{"compound": "In₃Al₂N₄Sb", "space_group": "Imm2", "method": "PBEsol", "ΔEf [eV atom⁻¹]": -0.27}
{"compound": "ZrSnPtS6", "space_group": "P3m1", "system": "+0.75% shear strain between [11-20] and [1-100]", "method": "r²SCAN+D3(BJ)", "remark": "without LO-TO splitting", "highest optical phonon frequency at Γ [cm^-1]": 368}